Simulation summary

Calculations on intermetallic SrAg2Al2 in P4/nmm with r2SCAN yield an interband ε2 (0.5 eV) of 80, an interband ε2 (0.75 eV) of 43, an interband ε2 (1 eV) of 23, an interband ε2 (1.25 eV) of 23, an interband ε2 (1.5 eV) of 18 and an interband ε2 (2 eV) of 12.
With r2SCAN, we obtain for intermetallic La2AgGa4Al3 in P-4m2 an interband ε2 (0.5 eV) of 65, an interband ε2 (0.75 eV) of 51, an interband ε2 (1 eV) of 40, an interband ε2 (1.25 eV) of 36, an interband ε2 (1.5 eV) of 32 and an interband ε2 (2 eV) of 31.
Calculations on intermetallic La6Ir3Au2 in C2/m with r2SCAN yield an interband ε2 (0.5 eV) of 79, an interband ε2 (0.75 eV) of 37, an interband ε2 (1 eV) of 36, an interband ε2 (1.25 eV) of 28, an interband ε2 (1.5 eV) of 22 and an interband ε2 (2 eV) of 11.
Calculations on intermetallic Pt3In2Ga2 in C2/m with r2SCAN yield an interband ε2 (3 eV) of 12 and an interband ε2 (5 eV) of 8.6.